Simulation summary

r2SCAN-D4/SMD//B3LYP-D4 predicts that cleavage of the Sn–O bond by the oxygen atom of NH2OH in a Sn(OH)3-OSn(OH)3 cluster representing SnO2 in water (microsolvated by 3 extra waters, 1 mol/L etchant, metal binds the entering ligand first) (remark: this method missed its lab check; includes the metal's uptake of water; the metal may hold too few waters; forms with a further bridge, which can be much lower, were left out) has a ΔG(separated reactants → reactant complex) at 25 °C of -100.0 kJ mol⁻¹, an activation free energy from the separated reactants to the first transition state (Sn–O bond formation) at 25 °C of -65.1 kJ mol⁻¹, a Gibbs energy change at 25 °C from the separated reactants to the first intermediate (bond uncleaved, metal bearing a new group other than water) of -80.1 kJ mol⁻¹, a relative Gibbs energy of TS2 (2 H transfers, 25 °C, separated reactants = 0) of -85.0 kJ mol⁻¹, a ΔG of the second intermediate vs. separated reactants (bond intact, new ligand other than H2O on the metal, 25 °C) of -110.4 kJ mol⁻¹ and a relative free energy of TS3 (2 H transfers, 25 °C, isolated reactants = 0) of -68.2 kJ mol⁻¹.
r2SCAN-D4/SMD//B3LYP-D4 gives the cleavage of the Ga–As bond by HBr in water for the GaCl2(H2O)-AsH2 cluster model of GaAs (3 additional explicit water molecules, 1 M preassociated etchant, incoming ligand binds to the metal first) (remark: this method missed its lab check; includes the metal's uptake of water; the metal may hold too few waters) a ΔG(separated reactants → reactant complex) at 25 °C of 7.8 kJ mol⁻¹, a TS1 Gibbs energy minus the sum of the isolated reactant Gibbs energies (H transfer, T = 25 °C) of 33.6 kJ mol⁻¹, a Gibbs energy of the first intermediate relative to the separated reactants (with the bond whole and no new group other than water on the metal, 25 °C) of 15.4 kJ/mol, a ΔG‡(TS2) with respect to the separated reactants for Ga–Br bond formation at 25 °C of 35.0 kJ mol⁻¹, a ΔG of the second intermediate vs. separated reactants (bond intact, new ligand other than H2O on the metal, 25 °C) of 13.8 kJ mol⁻¹ and a Gibbs free energy change from the separated reactants to the product complex at 25 °C of -16.5 kJ mol⁻¹.
PBE0-D3(BJ)/SMD//B3LYP-D4 predicts that the reaction in which Cl2 in water oxidizes the germanium–silicon bond of the SiGe model cluster GeH2(SiH3)-SiH3 (one-step oxidation pathway at c_etchant = 1 M, model with 3 additional explicit H₂O) (remark: this method missed its lab check) has a ΔG(separated reactants → reactant complex) at 25 °C of 26.6 kJ mol⁻¹, a Gibbs energy at 25 °C of the activated complex (forming Ge···Cl and Si···Cl, breaking Ge···Si and Cl···Cl) minus that of the isolated reactants of 80.1 kJ mol⁻¹ and a Gibbs free energy change from the separated reactants to the product complex at 25 °C of -312.1 kJ mol⁻¹.
PBE0-D3(BJ)/SMD//B3LYP-D4 gives Ge-H bond breaking in GeH3-H (etch species: HF2⁻, solvent: water) (explicit solvation by 3 extra waters, 1 molar etchant, direct channel, not via an adduct) (remark: this method missed its lab check) a ΔG(separated reactants → reactant complex) at 25 °C of 26.2 kJ mol⁻¹, a G(TS) − ΣG(isolated reactants) at 25 °C for Ge–F formation and Ge–H scission with H transfer of 124.8 kJ mol⁻¹ and a Gibbs free energy change from the separated reactants to the product complex at 25 °C of 26.6 kJ mol⁻¹.
ωB97M-V/C-PCM//B3LYP-D4 gives the aqueous cleavage of the Si-Si bond of SiH2(OH)-Si(SiH3)3 (a cluster model of silicon) by HF2⁻ (3 further explicit waters, etchant at 1 mol/L, associative path) (remark: this method missed its lab check) a ΔG(separated reactants → reactant complex) at 25 °C of 23.3 kJ mol⁻¹, a ΔG(separated reactants → TS1) for Si-F formation with 2 H transfers at 25 °C of 50.6 kJ mol⁻¹, a ΔG(INT1, adduct) at 25 °C relative to separated reactants of 25.6 kJ mol⁻¹, a Gibbs energy change from the separated reactants to transition state 2 (Si–Si bond scission) at 25 °C of 29.5 kJ mol⁻¹, a ΔG of the second intermediate vs. separated reactants (bond broken, new group bound to the center, 25 °C) of 11.8 kJ mol⁻¹ and a ΔG(separated reactants → H-transfer TS3) at 25 °C of 28.0 kJ mol⁻¹.
ωB97M-V/SMD//B3LYP-D4 predicts that the cleavage of the Ge–O bond by HF in water for the GeCl2(OH)-OGeH3 cluster model of GeO2 (associative pathway, 3 additional explicit waters, etchant concentration 1 mol/L) (remark: this method missed its lab check) has a ΔG(separated reactants → reactant complex) at 25 °C of 20.2 kJ mol⁻¹, a ΔG(separated reactants → TS1) for Ge-F formation with 2 H transfers at 25 °C of 31.8 kJ mol⁻¹, a ΔG(INT1, adduct) at 25 °C relative to separated reactants of 17.0 kJ mol⁻¹, a Gibbs energy ΔG of transition state 2 (transfer of hydrogen) relative to the infinitely separated reactants at 25 °C of 18.2 kJ mol⁻¹, a Gibbs free energy of the second intermediate (adduct) relative to the separated reactants at 25 °C of 17.9 kJ mol⁻¹ and a Gibbs free energy change from the separated reactants to the product complex at 25 °C of 18.5 kJ mol⁻¹.
r2SCAN-D4/SMD//B3LYP-D4 gives the aqueous cleavage of the Ge-H bond of GeH(GeH3)2-H (a cluster model of germanium) by HF with HCl (3 further explicit waters, etchant at 1 mol/L, its parts already together, direct path with no adduct) (remark: this method missed its lab check) a ΔG(separated reactants → reactant complex) at 25 °C of 32.4 kJ mol⁻¹, a Gibbs energy of the activated complex minus that of the isolated reactants at 25 °C (Ge–F formation and Ge–H rupture with 3-fold hydrogen transfer) of 108.5 kJ mol⁻¹ and a Gibbs free energy change from the separated reactants to the product complex at 25 °C of 21.5 kJ mol⁻¹.
ωB97M-V/SMD//B3LYP-D4 predicts that the aqueous reaction of H2SO4 with SiF3–N(SiH3)2 (a molecular model of silicon nitride) to cleave the Si–N linkage (associative route in 1 M pre-associated etchant with 3 extra explicit solvent waters) (remark: this method missed its lab check) has a ΔG(separated reactants → reactant complex) at 25 °C of 32.9 kJ mol⁻¹, a ΔG(INT1, adduct) at 25 °C relative to separated reactants of 35.5 kJ mol⁻¹, a Gibbs energy ΔG of transition state 2 (transfer of hydrogen) relative to the infinitely separated reactants at 25 °C of 51.4 kJ mol⁻¹, a Gibbs free energy of the second intermediate (adduct) relative to the separated reactants at 25 °C of 38.8 kJ mol⁻¹, a G_rel of the 3rd intermediate (adduct, T = 25 °C, zero at isolated reactants) of 23.9 kJ mol⁻¹ and a Gibbs energy of the fourth transition state relative to the separated reactants (Si-O forms and H transfer, 25 °C) of 43.6 kJ/mol.
PBE0-D3(BJ)/SMD//B3LYP-D4 predicts that acid hydrolysis of the Zr–O bond in the ZrO2 cluster model ZrF3-OZr(OH)3 by aqueous H3O⁺ (hydrolysis in 1 M etchant with 3 extra explicit solvent waters) (remark: this method missed its lab check; includes the metal's uptake of water; the metal may hold too few waters; forms with a further bridge, which can be much lower, were left out) has a ΔG(separated reactants → reactant complex) at 25 °C of -89.0 kJ mol⁻¹, a Gibbs free energy of activation for Zr–O bond cleavage at 25 °C relative to the separated reactants of -41.9 kJ mol⁻¹ and a Gibbs free energy change from the separated reactants to the product complex at 25 °C of -67.2 kJ mol⁻¹.
r2SCAN-D4/SMD//B3LYP-D4 predicts that the aqueous Si-Si cleavage reaction between NH3 and the Si(SiH3)F2-SiH3 cluster model of silicon (associative pathway, 3 additional explicit waters, etchant concentration 1 mol/L) (remark: this method missed its lab check) has a ΔG(separated reactants → reactant complex) at 25 °C of 24.6 kJ mol⁻¹, a Gibbs energy of the first transition state relative to the separated reactants (Si-N forms and Si-O forms, 25 °C) of 62.5 kJ/mol, a ΔG(INT1, adduct) at 25 °C relative to separated reactants of 34.4 kJ mol⁻¹, a Gibbs energy change from the separated reactants to transition state 2 (Si–Si bond scission) at 25 °C of 87.0 kJ mol⁻¹, a ΔG of the second intermediate vs. separated reactants (bond broken, new group bound to the center, 25 °C) of 77.4 kJ mol⁻¹ and a Gibbs free energy change from the separated reactants to the product complex at 25 °C of -99.6 kJ mol⁻¹.
ωB97M-V/SMD//B3LYP-D4 predicts that the aqueous cleavage of the Si-O bond of Si(OH)2F-OSiH3 (a cluster model of SiO2) by water (helped by H3PO4) (3 further explicit waters, etchant at 1 mol/L, associative path) (remark: this method missed its lab check) has a ΔG(separated reactants → reactant complex) at 25 °C of 30.3 kJ mol⁻¹, an activation free energy from the separated reactants to the first transition state (Si–O bond formation) at 25 °C of 49.9 kJ mol⁻¹, a ΔG(INT1, adduct) at 25 °C relative to separated reactants of 47.8 kJ mol⁻¹, a Gibbs energy ΔG of transition state 2 (transfer of hydrogen) relative to the infinitely separated reactants at 25 °C of 51.7 kJ mol⁻¹, a Gibbs free energy of the second intermediate (adduct) relative to the separated reactants at 25 °C of 50.2 kJ mol⁻¹ and a ΔG(separated reactants → H-transfer TS3) at 25 °C of 55.8 kJ mol⁻¹.
ωB97M-V/C-PCM//B3LYP-D4 gives Sn-O bond breaking by F⁻(aq) in SnO2 modeled as a Sn(OH)3-OSn(OH)3 cluster (microsolvated by 4 extra waters, 1 mol/L etchant, metal binds the entering ligand first) (remark: this method missed its lab check; includes the metal's uptake of water; the metal may hold too few waters; forms with a further bridge, which can be much lower, were left out) a ΔG(separated reactants → reactant complex) at 25 °C of -106.1 kJ mol⁻¹, a ΔG(separated reactants → TS1) for Sn-F formation with 2 H transfers at 25 °C of -55.4 kJ mol⁻¹, a Gibbs energy change at 25 °C from the separated reactants to the first intermediate (bond uncleaved, metal bearing a new group other than water) of -83.7 kJ mol⁻¹, a relative Gibbs energy of TS2 (2 H transfers, 25 °C, separated reactants = 0) of -79.8 kJ mol⁻¹, a ΔG of the second intermediate vs. separated reactants (bond intact, new ligand other than H2O on the metal, 25 °C) of -128.4 kJ mol⁻¹ and a ΔG‡ for Sn-O bond cleavage via TS3 measured from the separated reactants at 25 °C of -81.2 kJ mol⁻¹.
ωB97M-V/C-PCM//B3LYP-D4 gives the aqueous cleavage of the Si-C bond of Si(CH2SiH3)2F-CH2SiH3 (a cluster model of SiC or SiCO) by HF2⁻ (3 further explicit waters, etchant at 1 mol/L, direct path with no adduct) (remark: this method missed its lab check) a ΔG(separated reactants → reactant complex) at 25 °C of 31.8 kJ mol⁻¹, a Gibbs energy of the transition state relative to the separated reactants (Si-F forms, Si-C breaks and H transfer, 25 °C) of 166.0 kJ/mol and a Gibbs free energy change from the separated reactants to the product complex at 25 °C of -66.7 kJ mol⁻¹.
r2SCAN-D4/SMD//B3LYP-D4 gives the aqueous cleavage of the In-O bond of In(OH)2(H2O)-OZn(OH)(H2O)2 (a cluster model of an oxide of In, Ga, Zn or Sn, such as IGZO or ITO) by H2O2 (keeping its O-O bond) (microsolvated by 3 extra waters, 1 mol/L etchant, metal binds the entering ligand first) (remark: this method missed its lab check; includes the metal's uptake of water; the metal may hold too few waters; forms with a further bridge, which can be much lower, were left out) a ΔG(separated reactants → reactant complex) at 25 °C of -14.1 kJ mol⁻¹, an activation free energy from the separated reactants to the first transition state (In–O bond formation) at 25 °C of -1.8 kJ mol⁻¹, a Gibbs energy change at 25 °C from the separated reactants to the first intermediate (bond uncleaved, metal bearing a new group other than water) of -13.3 kJ mol⁻¹, a Gibbs energy ΔG of transition state 2 (transfer of hydrogen) relative to the infinitely separated reactants at 25 °C of -19.1 kJ mol⁻¹, a ΔG of the second intermediate vs. separated reactants (bond intact, new ligand other than H2O on the metal, 25 °C) of -21.7 kJ mol⁻¹ and a ΔG(separated reactants → H-transfer TS3) at 25 °C of -1.5 kJ mol⁻¹.
r2SCAN-D4/SMD//B3LYP-D4 predicts that the aqueous cleavage of the Si-H bond of Si-H on the dimer of a nine-atom cage cut from Si(100) and capped with H (a cluster model of silicon) by HF2⁻ (3 further explicit waters, etchant at 1 mol/L, associative path) (remark: this method missed its lab check) has a ΔG(separated reactants → reactant complex) at 25 °C of 29.2 kJ mol⁻¹, an activation free energy from the separated reactants to the first transition state (Si–F bond formation) at 25 °C of 85.0 kJ mol⁻¹, a ΔGIM relative to the sum of the isolated reactants (adduct intermediate, T = 25 °C) of 63.0 kJ mol⁻¹, a ΔG(TS2, Si–H cleavage + H transfer) vs. separated reactants at 25 °C of 96.3 kJ mol⁻¹ and a Gibbs free energy change from the separated reactants to the product complex at 25 °C of -21.7 kJ mol⁻¹.
r2SCAN-D4/SMD//B3LYP-D4 predicts that the aqueous oxidation of the Si-C bond of Si(OSiH3)3-CH3 (a cluster model of a low-k organosilicate) by H2O2 with F⁻ (extra explicit H2O: 3, etchant: 1 M and preassociated, oxidation: multistep) (remark: this method missed its lab check) has a ΔG(separated reactants → reactant complex) at 25 °C of 26.6 kJ mol⁻¹, an activation free energy ΔG‡ from the isolated reactants to TS1 at 25 °C (H transfer with formation of the Si-O bond) of 74.2 kJ mol⁻¹, a ΔGIM relative to the sum of the isolated reactants (adduct intermediate, T = 25 °C) of 69.4 kJ mol⁻¹, a Gibbs energy of the second transition state relative to the separated reactants (C-O forms, Si-C breaks, O-O breaks and H transfer, 25 °C) of 102.5 kJ/mol and a Gibbs free energy change from the separated reactants to the product complex at 25 °C of -310.6 kJ mol⁻¹.
r2SCAN-D4/SMD//B3LYP-D4 gives Si-O bond breaking by F⁻(aq) in SiO2 modeled as a Si(OSiH3)3-OH cluster (associative pathway, 3 additional explicit waters, etchant concentration 1 mol/L) (remark: this method missed its lab check) a ΔG(separated reactants → reactant complex) at 25 °C of 13.7 kJ mol⁻¹, an activation free energy from the separated reactants to the first transition state (Si–F bond formation) at 25 °C of 37.9 kJ mol⁻¹, a ΔGIM relative to the sum of the isolated reactants (adduct intermediate, T = 25 °C) of 23.2 kJ mol⁻¹, a ΔG‡ of the second TS (Si–O scission with H transfer, 25 °C) measured from the separated reactants of 78.9 kJ mol⁻¹ and a Gibbs free energy change from the separated reactants to the product complex at 25 °C of 19.9 kJ mol⁻¹.
ωB97M-V/C-PCM//B3LYP-D4 predicts that Si–O bond cleavage in Si(OSiH3)2F-OSiH3 (SiO2 cluster model) by HF with H3PO4 in aqueous solution (associative route in 1 M pre-associated etchant with 3 extra explicit solvent waters) (remark: this method missed its lab check) has a ΔG(separated reactants → reactant complex) at 25 °C of 40.6 kJ mol⁻¹, an activation free energy ΔG‡ from the isolated reactants to TS1 at 25 °C (H transfer with formation of the Si-F bond) of 71.3 kJ mol⁻¹, a ΔG(INT1, adduct) at 25 °C relative to separated reactants of 56.1 kJ mol⁻¹, a Gibbs free energy of the second intermediate (adduct) relative to the separated reactants at 25 °C of 59.3 kJ mol⁻¹, a ΔG‡ for Si-O bond cleavage via TS3 measured from the separated reactants at 25 °C of 61.9 kJ mol⁻¹ and a Gibbs free energy change from the separated reactants to the product complex at 25 °C of 41.2 kJ mol⁻¹.
r2SCAN-D4/SMD//B3LYP-D4 gives acid hydrolysis of the Si–O bond in the SiO2 cluster model Si(OH)3-OSi(OH)3 by aqueous H3O⁺ (1 further explicit water, etchant at 1 mol/L, associative path) (remark: this method missed its lab check; with so few waters the separated reactants lie too high, so the etchant seems too reactive) a ΔG(separated reactants → reactant complex) at 25 °C of 20.1 kJ mol⁻¹, a ΔGIM relative to the sum of the isolated reactants (adduct intermediate, T = 25 °C) of 76.1 kJ mol⁻¹, a ΔG‡ of the second TS (Si–O scission with H transfer, 25 °C) measured from the separated reactants of 84.3 kJ mol⁻¹ and a Gibbs free energy change from the separated reactants to the product complex at 25 °C of 41.5 kJ mol⁻¹.
DLPNO-CCSD(T)/CBS//B3LYP-D4 plus ωB97M-V/SMD solvation gives aqueous Si-N bond scission in Si(NH2)3-N(SiH3)2 (a cluster representing silicon nitride) by HF in the presence of H3O⁺ (associative route in 1 M pre-associated etchant with 3 extra explicit solvent waters) (remark: this method missed its lab check) a ΔG(separated reactants → reactant complex) at 25 °C of -20.3 kJ mol⁻¹, an activation free energy from the separated reactants to the first transition state (Si–O bond formation) at 25 °C of -19.6 kJ mol⁻¹, a ΔG(INT1, adduct) at 25 °C relative to separated reactants of -36.2 kJ mol⁻¹, a Gibbs free energy of the second intermediate (adduct) relative to the separated reactants at 25 °C of -92.2 kJ mol⁻¹, a G_rel of the 3rd intermediate (adduct, T = 25 °C, zero at isolated reactants) of -84.6 kJ mol⁻¹ and a ΔG(TS4) vs. separated reactants (Si-F formation, 25 °C) of -57.8 kJ mol⁻¹.
PBE0-D3(BJ)/SMD//B3LYP-D4 gives Si-C bond breaking in the Si(OH)3-CH2SiH3 model cluster for SiC or SiCO (etch species: HF2⁻, solvent: water) (associative pathway, 3 additional explicit waters, etchant concentration 1 mol/L) (remark: this method missed its lab check) a ΔG(separated reactants → reactant complex) at 25 °C of 12.0 kJ mol⁻¹, an activation free energy from the separated reactants to the first transition state (Si–F bond formation) at 25 °C of 66.4 kJ mol⁻¹, a ΔGIM relative to the sum of the isolated reactants (adduct intermediate, T = 25 °C) of 41.3 kJ mol⁻¹, a free energy of the second transition state (Si–C bond breaking, 3 hydrogen transfers) with respect to the isolated reactants at 25 °C of 139.9 kJ mol⁻¹ and a Gibbs free energy change from the separated reactants to the product complex at 25 °C of -78.4 kJ mol⁻¹.
ωB97M-V/C-PCM//B3LYP-D4 gives the aqueous cleavage of the Si-N bond of Si(NH2)3-NHSiH3 (a cluster model of silicon nitride) by water (helped by NH4⁺) (associative pathway, 3 additional explicit waters, etchant concentration 1 mol/L) (remark: this method missed its lab check) a ΔG(separated reactants → reactant complex) at 25 °C of 19.8 kJ mol⁻¹, an activation free energy ΔG‡ from the isolated reactants to TS1 at 25 °C (H transfer with formation of the Si-O bond) of 47.6 kJ mol⁻¹, a ΔG(INT1, adduct) at 25 °C relative to separated reactants of 1.3 kJ mol⁻¹, a Gibbs energy ΔG of transition state 2 (transfer of hydrogen) relative to the infinitely separated reactants at 25 °C of 17.0 kJ mol⁻¹, a Gibbs free energy of the second intermediate (adduct) relative to the separated reactants at 25 °C of -15.6 kJ mol⁻¹ and a G_rel of the 3rd intermediate (adduct, T = 25 °C, zero at isolated reactants) of -0.8 kJ mol⁻¹.
r2SCAN-D4/SMD//B3LYP-D4 gives the wet-chemical oxidation of the Ge-Si bond in native-oxide-capped SiGe (Ge(OSiH3)(SiH3)2-SiH3 cluster) by aqueous PAA (peracetic acid) (3 more waters included explicitly, 1 mol dm⁻³ etchant, oxidation proceeds stepwise) (remark: this method missed its lab check) a ΔG(separated reactants → reactant complex) at 25 °C of 19.9 kJ mol⁻¹, an activation free energy ΔG‡ from the isolated reactants to TS1 at 25 °C (H transfer with formation of the Si-O bond) of 71.3 kJ mol⁻¹, a ΔG(INT) vs. separated reactants (bond intact, 25 °C) of 56.7 kJ mol⁻¹, a Gibbs energy of the second transition state relative to the separated reactants (Ge-O forms, Ge-Si breaks, O-O breaks and H transfer, 25 °C) of 46.9 kJ/mol and a Gibbs free energy change from the separated reactants to the product complex at 25 °C of -411.9 kJ mol⁻¹.
PBE0-D3(BJ)/SMD//B3LYP-D4 gives Ge-H scission by H2O (aq., Ge(SiH3)2(OH)-H cluster for SiGe) (direct pathway with no adduct intermediate, in pure water, 3 extra water molecules treated explicitly) (remark: this method missed its lab check) a ΔG(separated reactants → reactant complex) at 25 °C of 9.9 kJ mol⁻¹, a Gibbs energy of the activated complex minus that of the isolated reactants at 25 °C (Ge–O formation and Ge–H rupture with 2-fold hydrogen transfer) of 151.3 kJ mol⁻¹ and a Gibbs free energy change from the separated reactants to the product complex at 25 °C of 10.1 kJ mol⁻¹.